Simulation summary

Task: estimate the GGA-PBEsol result for MoTi5N6 (space group P4/mmm, #123).
Answer: ΔHf -1.65 eV per atom

Q: What does BLYP give for Sc2Co4BCSi2 (space group Amm2, #38)?
A: The ΔHf is -0.49 eV per atom.

Task: estimate the HSE result for ordered Ta0.5Nb0.5WC (space group Pm, #6) (remark: doubtful: it includes the strain energy of another functional's geometry).
Answer: ΔHf -0.39 eV per atom

Q: What does vdW-DF3-opt1 give for Sr2Ir2GaSi (space group P4mm, #99)?
A: The ΔHf is -0.66 eV per atom.

Task: estimate the rSCAN result for InAl5AsSb5 (space group P3m1, #156) (remark: doubtful: it includes the strain energy of another functional's geometry).
Answer: ΔHf -0.32 eV per atom

Q: What does MACE-MPA-0 (machine-learned potential) give for Ti2Mo2C3 (space group C2/m, #12)?
A: The ΔHf is -0.57 eV per atom.

Q: What does r²SCAN give for ordered GaP0.75Sb0.25 (space group I-42m, #121)?
A: The ΔHf is -0.41 eV per atom.

Task: estimate the vdW-DF-C09 result for MgYAu2Zn2 (space group P-3m1, #164).
Answer: ΔHf -0.57 eV per atom

Q: What does r²SCAN+rVV10 give for YFe2SiP (space group I4mm, #107)?
A: The ΔHf is -0.76 eV per atom.

Q: What does TM give for ordered Zr2In0.5Ga0.5 (space group I422, #97) (remark: doubtful: it includes the strain energy of another functional's geometry)?
A: The ΔHf is -0.37 eV per atom.

Q: What does r²SCAN+SOC give for BaPt3 (space group R-3m, #166)?
A: The ΔHf is -0.68 eV per atom.

Task: estimate the vdW-DF-cx result for BiSb3P4Te4 (space group P1, #1) (remark: doubtful: it includes the strain energy of another functional's geometry).
Answer: ΔHf 0.14 eV per atom

Q: What does HSE give for Ti3MoCN3 (space group R3m, #160) (remark: doubtful: it includes the strain energy of another functional's geometry)?
A: The ΔHf is -1.30 eV per atom.

Q: What does MACE-MPA-0 (machine-learned potential) give for ordered Mg0.8Zn0.2S0.6Se0.4 (space group Cm, #8)?
A: The ΔHf is -1.22 eV per atom.

Q: What does r²SCAN give for HfPd2Ag (space group I4/mmm, #139)?
A: The ΔHf is -0.59 eV per atom.

Q: What does r²SCAN-L give for TiNi4 (space group I4/m, #87)?
A: The ΔHf is -0.28 eV per atom.

Q: What does r²SCAN give for ordered HfTa0.5Nb0.5C2 (space group I4/mmm, #139)?
A: The ΔHf is -0.94 eV per atom.

Task: estimate the DFT-LDA result for ordered Sn0.4Si0.6 (space group Cm, #8) (remark: doubtful: it includes the strain energy of another functional's geometry).
Answer: ΔHf 0.13 eV per atom

Task: estimate the GGA-PBEsol result for La3Zn2 (space group I4/mmm).
Answer: ΔHf -0.22 eV per atom

Task: estimate the GGA-PBEsol result for Mg3BN3 (space group P4/mmm, #123).
Answer: ΔHf -0.90 eV per atom

Q: What does OFR2 give for InAlGaP2Sb (space group Cm, #8) (remark: doubtful: it includes the strain energy of another functional's geometry)?
A: The ΔHf is -0.27 eV per atom.

Task: estimate the DFT-LDA result for ordered In1.5Ga0.5NAs (space group Cm, #8) (remark: doubtful: it includes the strain energy of another functional's geometry).
Answer: ΔHf -0.13 eV per atom

Task: estimate the HSE result for Fe3Se (space group Cmcm).
Answer: ΔHf -0.06 eV per atom

Task: estimate the DFT-LDA result for La3As2Se (space group Immm, #71) (remark: doubtful: it includes the strain energy of another functional's geometry).
Answer: ΔHf -1.73 eV per atom